Calculated properties

- CaAgAuZn2 (space group Imm2): r2SCAN meta-GGA C11 75.6 GPa, C12 61.9 GPa, C13 67.8 GPa, C22 75.3 GPa, C23 65.0 GPa, C33 116 GPa
- Ag3MnSc3Se8 (space group R-3m): r2SCAN meta-GGA C11 104 GPa, C12 37.9 GPa, C13 42.9 GPa, C33 77.4 GPa, C44 6.2 GPa, C14 -2.7 GPa
- Co3Ni5 (space group P2/m): r2SCAN meta-GGA C46 -19.5 GPa
- Mn6FeIr (space group P4/mmm): r2SCAN meta-GGA C11 266 GPa, C12 21.7 GPa, C13 85.4 GPa, C33 195 GPa, C44 119 GPa, C66 43.8 GPa
- Mg6PtAg2 (space group P-3m1): r2SCAN meta-GGA C11 119 GPa, C12 48.1 GPa, C13 23.6 GPa, C33 120 GPa, C44 21.0 GPa, C14 -14.9 GPa
- NaLi2Cu2O4 (space group C2/m): r2SCAN meta-GGA C11 168 GPa, C12 70.7 GPa, C13 47.0 GPa, C22 320 GPa, C23 33.4 GPa, C33 77.7 GPa
- BaV2F12 (space group C2): r2SCAN+rVV10 C46 -0.3 GPa
- Mg2Pt3As (space group R-3m): r2SCAN meta-GGA C11 254 GPa, C12 99.9 GPa, C13 96.0 GPa, C33 289 GPa, C44 39.1 GPa, C14 9.0 GPa
- LaAgAl2 (space group R-3m): r2SCAN meta-GGA C11 123 GPa, C12 53.8 GPa, C13 51.6 GPa, C33 140 GPa, C44 38.4 GPa, C14 -11.3 GPa
- Ca2Pd6P (space group C2/m): r2SCAN meta-GGA C11 162 GPa, C12 81.1 GPa, C13 105 GPa, C22 179 GPa, C23 95.9 GPa, C33 148 GPa
- AgGa5Al2 (space group P1): r2SCAN meta-GGA C11 105 GPa, C12 62.4 GPa, C13 49.7 GPa, C22 99.8 GPa, C23 54.7 GPa, C33 100 GPa
- Mg2ZrIn5 (space group I4/mmm): r2SCAN meta-GGA (remark: elastically unstable) C11 58.7 GPa, C12 70.6 GPa, C13 48.2 GPa, C33 99.5 GPa, C44 28.4 GPa, C66 29.4 GPa
- Li2EuSiO4 (space group P3_121): r2SCAN meta-GGA C11 172 GPa, C12 55.2 GPa, C13 56.9 GPa, C33 203 GPa, C44 62.4 GPa, C14 8.2 GPa
- HfZr2NiIr2Ga3 (space group Amm2): r2SCAN meta-GGA C44 86.4 GPa, C55 104 GPa, C66 108 GPa
- RbAuBr2Cl (space group C2/m): r2SCAN+rVV10 C44 8.5 GPa, C55 12.2 GPa, C66 5.0 GPa, C15 1.4 GPa, C25 -8.2 GPa, C35 -1.1 GPa
- SnGe2O4 (space group P4_2/mbc): r2SCAN meta-GGA C11 84.7 GPa, C12 74.5 GPa, C13 43.6 GPa, C33 190 GPa, C44 34.7 GPa, C66 62.3 GPa
- Mg2Ni3Si2 (space group Pmma): r2SCAN meta-GGA C11 160 GPa, C12 63.4 GPa, C13 41.1 GPa, C22 243 GPa, C23 59.4 GPa, C33 133 GPa
- LaFe2Al8 (space group Pbam): r2SCAN meta-GGA C11 206 GPa, C12 46.5 GPa, C13 38.5 GPa, C22 182 GPa, C23 59.3 GPa, C33 193 GPa
- C8H4O4Zn (space group P21/c): r2SCAN+rVV10 C11 33.6 GPa, C12 15.1 GPa, C13 18.2 GPa, C22 24.8 GPa, C23 11.5 GPa, C33 28.6 GPa
- NH4H2PO3 (space group P2_1/c): r2SCAN+rVV10 C46 -3.9 GPa
- ZrRuGa5 (space group P4/mmm): r2SCAN meta-GGA C11 207 GPa, C12 48.7 GPa, C13 92.9 GPa, C33 202 GPa, C44 60.1 GPa, C66 36.6 GPa
- Ag2GaBO4 (space group I-4): r2SCAN meta-GGA C11 218 GPa, C12 126 GPa, C13 134 GPa, C33 164 GPa, C44 34.7 GPa, C66 36.2 GPa
- Y6RuCu5 (space group Cmmm): r2SCAN meta-GGA C11 129 GPa, C12 57.1 GPa, C13 54.7 GPa, C22 128 GPa, C23 55.8 GPa, C33 128 GPa
- BaAlSn3 (space group Cmcm): r2SCAN meta-GGA C11 68.4 GPa, C12 20.7 GPa, C13 53.1 GPa, C22 85.8 GPa, C23 24.7 GPa, C33 61.8 GPa
- ThB6 (space group Pm-3m): r2SCAN meta-GGA C11 534 GPa, C12 38.4 GPa, C44 78.2 GPa
- Sc3ON2 (space group Immm): r2SCAN meta-GGA C44 154 GPa, C55 157 GPa, C66 158 GPa
- Ti2MnCoIr2Ga2 (space group P-4m2): r2SCAN meta-GGA C11 316 GPa, C12 76.0 GPa, C13 164 GPa, C33 204 GPa, C44 125 GPa, C66 43.0 GPa
- Sc3Mg2Zn2 (space group C2/m): r2SCAN meta-GGA C11 132 GPa, C12 29.3 GPa, C13 26.6 GPa, C22 113 GPa, C23 44.6 GPa, C33 105 GPa
- Sc(O2)(PO4) (space group P2_1/c): r2SCAN meta-GGA C11 91.9 GPa, C12 48.8 GPa, C13 57.3 GPa, C22 69.0 GPa, C23 48.8 GPa, C33 83.4 GPa
- ZrVMn (space group Imma): r2SCAN meta-GGA C11 224 GPa, C12 46.5 GPa, C13 45.2 GPa, C22 207 GPa, C23 79.0 GPa, C33 169 GPa
- K2Mg(CO3)2 (space group R-3m): r2SCAN meta-GGA C11 179 GPa, C12 55.3 GPa, C13 31.8 GPa, C33 64.1 GPa, C44 9.7 GPa, C14 0.8 GPa
- CuBF4 (space group P21/c): r2SCAN meta-GGA C46 0.8 GPa